Simulation summary

When FrGaO2 [I-42d, #122] (-1.2% (001) biaxial strain) is calculated with r2SCAN meta-GGA, the unit-cell edge length a is 5.893 angstrom, the c is 8.473 angstrom, the ρ is 7.330 g/cm3, the average nearest-neighbor distance is 2.179 angstrom, the min. Ga–1NN distance is 1.844 angstrom and the longest Ga–neighbour distance in the first coordination sphere is 1.844 angstrom. We ran TASK on Y2ScInN4 [Cmmm] (-2% uniaxial strain along [010]) and found that its theoretical smallest direct gap is 1.728 eV. When AuSn [P2/m] is calculated with HISS, the theoretical band gap Eg is 0.00 eV. In the lab, AuSn (B8_1, P63/mmc) shows a band gap of 0 eV (a metal, no gap). When Ga4As3Bi [Amm2] is calculated with DFT (PBEsol), the unit-cell edge length a is 4.112 angstrom, the lattice constant b is 8.252 angstrom, the c is 11.69 angstrom, the ρ is 5.966 g/cm3 and the average nearest-neighbor distance is 2.487 angstrom. We ran DFT-LDA on Pb4MgS5 [R-3m] and found that its cell volume per atom is 23.1 Å3/atom. We ran HSE06 hybrid DFT on PtSi2 [Cmce, #64] and found that its density of electronic states g(E) within roughly 0.4 eV on either side of the Fermi level is 0.231 states/eV per atom. We ran DFT (PBEsol) on ordered Ga0.5Al0.5P0.75Sb0.25 [C2, #5] (at p = 6 GPa) and found that its theoretical band gap Eg is 0.85 eV. When ordered Ga0.5Al0.25In0.25As0.75Sb0.25 [Cm, #8] (+1% (100) biaxial strain) is calculated with DFT (PBEsol), the cell volume per atom is 25.8 Å3/atom. When ordered Ga0.5Al0.5BN2 [Amm2, #38] (+0.8% (001) biaxial strain) is calculated with DFT (PBEsol), the ΔE vs. the undeformed cell is 1.440 meV/atom and the direction-averaged in-plane stress σip (positive for tension) is 3.704 GPa. When MgSn2 [R32, #155] is calculated with HSE06 hybrid DFT (remark: doubtful: it includes the strain energy of another functional's geometry), the enthalpy of formation is 0.05 eV atom⁻¹. We ran PET-MAD-S 1.6 (machine-learned potential) on TiMo3Si2 [Fmm2, #42] and found that its polycrystalline shear wave velocity is 3.950 km/s and its Debye temperature from elastic constants is 534.5 K. We ran HISS on Ga3AlSbN3 [Pm] and found that its theoretical band gap Eg is 0.00 eV. We ran r2SCAN meta-GGA on In5SnSb3Te [P1] (remark: without LO-TO splitting) and found that its top zone-centre optical mode is 189 cm-1. When ordered ZrTa0.5Nb0.5O4F [P2, #3] is calculated with DFT (PBEsol), the electron effective mass is 1.55 m_0. When TaW2CN2 [C2, #5] (at p = 5 GPa) is calculated with HSE06 hybrid DFT, the density of electronic states g(E) within roughly 0.2 eV on either side of the Fermi level is 0.274 states/eV per atom. When VRhCo4 [F-43m] is calculated with MACE-MPA-0 (machine-learned potential) (remark: without LO-TO splitting), the top zone-centre optical mode is 320 cm-1. We ran DFT (PBEsol) on Ba4MnZn3Ge4 [I-42m] and found that its bulk modulus B0 is 32 GPa. We ran DFT (PBEsol) on ordered CsLaS0.5Se1.5 [P3m1, #156] (+1.5% biaxial strain parallel to (0001), zero out-of-plane strain) (remark: without LO-TO splitting) and found that its top zone-centre optical mode is 218 cm-1. We ran GW (G₀W₀@r2SCAN) on K2NbSbO6 [Fm-3m, #225] and found that its theoretical band gap Eg is 4.31 eV. We ran HSE06 hybrid DFT on SrCa2LaNi [P4/mmm] and found that its density of electronic states g(E) within roughly 0.2 eV on either side of the Fermi level is 0.548 states/eV per atom, its shear modulus (VRH average) is 16.21 GPa, its E_Hill is 40.46 GPa, its elastic stiffness c11 is 44.32 GPa, its elastic stiffness c12 is 11.85 GPa and its elastic stiffness c13 is 18.40 GPa. When ordered Cs0.2Rb0.8I [Immm, #71] is calculated with HSE12s, the cell volume per atom is 52.9 Å3/atom. We ran DFT-LDA on Al2TeSe4 [I4/m, #87] (-3% axial strain in the [110] direction) and found that its ΔE vs. the undeformed cell is 3.212 meV/atom and its uniaxial stress σ (positive in tension) is -1.445 GPa. When Mg2Sc2Ni [I4/mmm, #139] is calculated with MACE-MPA-0 (machine-learned potential), the cell volume per atom is 20.4 Å3/atom. When Ta2MoWC3 [R3m] is calculated with optB88-vdW, the density of electronic states g(E) within roughly 0.2 eV on either side of the Fermi level is 0.476 states/eV per atom. When zinc-blende CdS [F-43m] (+2.4% uniaxial strain along [111], other dimensions held) is calculated with DFT (PBEsol) (remark: doubtful), the ε(0) is 10.3. In the lab, unstrained CdS (wurtzite, P63mc) shows a static permittivity of 9.12 (one of two values listed). When K2HgSnSSe3 [Cm] is calculated with r2SCAN meta-GGA, the electron effective mass is 0.22 m_0. We ran DFT-LDA on SrLi2 [P6/mmm, #191] and found that its cell volume per atom is 30.6 Å3/atom. We ran PBEsol0 on AlBAs2 [R3m, #160] (+2% biaxial strain parallel to (0001), zero out-of-plane strain) and found that its theoretical smallest direct gap is 1.722 eV. We ran vdW-DF-C09 on ordered CaZn0.25Cd0.75Si [Imm2, #44] (remark: doubtful: it includes the strain energy of another functional's geometry) and found that its ΔE_mix vs. P63/mmc CaZnSi and P63/mmc CaCdSi is 8.887 meV/atom. We ran PET-OMAD-S (machine-learned potential) on BaCuZn3 [I4mm, #107] (remark: doubtful: it relaxed to a cell whose proportions differ from the given one's by over 8%) and found that its shear modulus (VRH average) is 12.09 GPa, its E_Hill is 33.61 GPa, its elastic stiffness c11 is 80.92 GPa, its elastic stiffness c12 is 21.36 GPa, its elastic stiffness c13 is 48.62 GPa and its elastic stiffness c33 is 59.35 GPa. We ran SevenNet-0 (machine-learned potential) on TiRuCoGa [F-43m] and found that its cell volume per atom is 13.5 Å3/atom. We ran HSE06 hybrid DFT on TaZr2 [P6/mmm] and found that its bulk modulus B0 is 128 GPa.